Crystal, Symmetry, Case, Theory, Remark, Result
Ga-Zn-O in the amorphous phase (Ga:Zn at. ratio 5:1), -, "O atom (bonded to 3 Ga at 1.87 to 1.92 Å) (the lower in coupling of 2 such), defect-free quenched configuration #5", DFT (r2SCAN), such values missed their lab check; a learned potential made the glass, electric quadrupole coupling constant C_Q of the O-17 nucleus 5.26 MHz; asymmetry parameter η of the electric field gradient tensor 0.34
BN, F-43m, "vacancy of B next to interstitial H, charge 0, spin 1, about C3v symmetry, nucleus: N with 4 B at 1.56 to 1.58 Å, 2.45 Å from the atom with the most spin, mean of 3 alike", DD-PBE0 on HSE06 geometries, -, isotropic hyperfine parameter A_iso of ¹⁴N 2.65 MHz; ¹⁴N dipolar HFCC A_dip (A∥ = A_iso + 2A_dip) 1.10 MHz; ¹⁴N NQCC 0.15 MHz; ∫(ρ↑ − ρ↓) dV over the atom's Voronoi cell 0.033 electrons
β-gallia, -, "Ga-site Ir (IrGa), charge +2, spin 1, on the Ga site with 6 O at a mean 2.00 Å, about Cs symmetry, nucleus: Ga with 4 O at 1.81 to 1.94 Å, 3.39 Å from the atom with the most spin", PBEsol on HSE06 geometries, -, nuclear quadrupole coupling constant (NQCC) of gallium-69 28.8 MHz; ∫(ρ↑ − ρ↓) dV over the atom's Voronoi cell 0.007 electrons
InGaZnO4 (IGZO), "P2/m, No. 10", "Ga–Li complex (GaZn–LiZn), Ga and Zn ordered in rows, charge +1, spin 1/2, about C1 symmetry, nucleus: Ga with 5 O at 1.87 to 2.12 Å, 1.92 Å from the atom with the most spin", hybrid DFT (HSE06), -, ∫(ρ↑ − ρ↓) dV over the atom's Voronoi cell -0.011 electrons; integrated s spin density inside the atomic PAW sphere -0.005 electrons; net p-electron spin within the atom's projector augmented-wave sphere -0.010 electrons
Ar at the coincidence interface of Cu(111) with Ta-terminated trigonal Ta2N(0001), -, "substituting for Cu 3.3 Å from the interface plane, one solute atom per 0.72 nm², matched at 13:9 surface cells, rotated by 13.9°, Ta2N strained by -1.2% and -1.2%", DFT (r2SCAN), "not checked against measurements; an idealized interface, with no sites tried inside the Ta2N", E_seg relative to a substitutional site in bulk Cu (negative if bound) 0.01 eV
Bi/Na-substituted BaZrO3 in the perovskite structure (1 Ba-site Bi and 1 Ba-site Na per 8 f.u.), -, "cell relaxed to zero stress, most favorable configuration found, in space group Pm, pseudocubic coordinate system with a ≤ b ≤ c", DFT (LDA), "not checked against measurements; the cell is polar, so this may be a frozen ferroelectric's response; includes local shifts around the defects", ionic polarization calculated from formal charges 14.3 μC/cm²
F2 adsorbed on a free monolayer of WS2, -, "coverage 0.72 per nm², intact", r2SCAN+rVV10, "at best metastable, as a reacted form is lower in r2SCAN+rVV10", adsorption-induced deformation energy of the surface 0.00 eV; adsorbate deformation energy 0.00 eV; adsorbate-surface interaction energy relative to the deformed fragments -0.12 eV; nonlocal dispersion component of E_ads -0.08 eV; adsorption ΔZPE 0.01 eV; largest harmonic wavenumber of the adsorbed species 985 1/cm
gaseous Ru(CO)(PMe3), -, name: carbonyl(trimethylphosphine)ruthenium, G0W0@ωB97X-D3(BJ)//ωB97X-D3(BJ), not checked against measurements; a ground state's spin is unsure, "IE of occupied level 1, numbered from the top with degenerate levels merged 5.8 eV; IE of occupied level 2, numbered from the top with degenerate levels merged 6.7 eV; IE of occupied level 3, numbered from the top with degenerate levels merged 7.3 eV; IE of occupied level 4, numbered from the top with degenerate levels merged 8.1 eV; IE of occupied level 5, numbered from the top with degenerate levels merged 10.4 eV; IE of occupied level 6, numbered from the top with degenerate levels merged 12.0 eV"
gaseous Nb(O)H(OiPr)2, -, name: hydridodiisopropoxooxoniobium, G0W0@ωB97X-D3(BJ)//ωB97X-D3(BJ), not checked against measurements, "IE of occupied level 19, numbered from the top with degenerate levels merged 24.7 eV; IE of occupied level 20, numbered from the top with degenerate levels merged 26.3 eV; IE of occupied level 21, numbered from the top with degenerate levels merged 30.4 eV"
monoclinic hafnium dioxide, -, "W–vacancy complex (WHf–VO), O site, CN = 3 (Hf), d_avg = 2.08 Å, M = 3 μB (q = -1), 2 μB (q = -2)", DD-r2SCAN, the spin is unsure; the host also self-traps holes; such values missed their lab check, "vertical PL energy, valence band hole captured by the defect at q = -2 4.42 eV; vertical optical transition energy for hole ionization at q = -1 6.48 eV"
CH3CHOH(ads) → CH3COH(ads) + H(ads) on the Pt(111) surface, -, -, rev-vdW-DF2, not checked against measurements, ΔE_rxn (species adsorbed separately) -0.41 eV
zinc-blende GeSi, "F-43m, No. 216", "Mn interstitial migration, an ordered alloy, path: the lowest for long-range travel, charge 0", DFT-PBEsol, an unconfirmed saddle; not checked against measurements, "lowest eigenvalue of the saddle-point elastic dipole tensor relative to the orientation-averaged ground state (positive for lattice expansion) 1.5 eV; middle principal value of the elastic dipole difference between the transition state and the orientational average of the ground state, positive for expansion 2.8 eV; max. principal value of the migration dipole tensor, transition state minus orientational average of the ground state (> 0 for expansion) 3.7 eV"
HCOOH(ads) → CHOH(ads) + O(ads) on Ru(10-15) at a CO precoverage of 8.9 nm⁻², -, lateral cell area: 1.35 nm², optB88-vdW//rev-vdW-DF2, "the same calculation in rev-vdW-DF2 missed its lab check on clean surfaces' barriers; the barrier may be too high, as the path starts above the reactants' lowest state; the layer rearranges into a higher form than its reference, and a lower one may exist; the search may have missed a lower arrangement of the layer", "ETS relative to the gas-phase reactant 0.56 eV; ΔΔE_TS (covered − clean, each vs. gas phase) 1.10 eV"
gaseous Fe(CO)4(PMe3), -, name: tetracarbonyl(trimethylphosphine)iron, B2GP-PLYP-D3(BJ)//ωB97X-D3(BJ), not checked against measurements; spin-contaminated, vertical photodetachment energy of the anion (loosely associated fragments) 2.62 eV
wurtzite ZnO with 25% Li and 25% Al on the cation sublattice, -, "fully relaxed, one Zn24Li12Al12O48 SQS, lowest unconstrained polarization switching pathway found for 48 f.u.", r2SCAN+rVV10, not checked against measurements, polarization reversal barrier 37.5 meV per formula unit
In-Ga-O in the amorphous phase (In:Ga at. ratio 1:5), -, "O atom (bonded to 1 In and 3 Ga; to 1 In and 2 Ga without the defect; 2.50 Å from the defect) at an O vacancy holding one H (charge -1; as H on metal; the missing O was bonded to 3 Ga; nearest metals Ga at 1.9 Å, Ga at 2.1 Å, Ga at 2.2 Å, Ga at 3.2 Å and Ga at 3.3 Å)", LAK on r2SCAN geometries, "such values missed their lab check; a learned potential made the glass; metals trap two of the electrons, and in HSE06 such forms are almost never as stable as charge +1", electric quadrupole coupling constant C_Q of the O-17 nucleus -2.70 MHz